DFT results

Measurements on MoSe2 (P63/mmc) find an electronic permittivity of 17.1 (2H, in the basal plane, infrared reflectivity). HSE06 with independent particles gives 2H-molybdenum(IV) selenide (wavelength: 1550) an α_HSE06(1550 nm) of 0 per μm and an independent-particle optical dielectric constant from the HSE06 band structure of 12.01.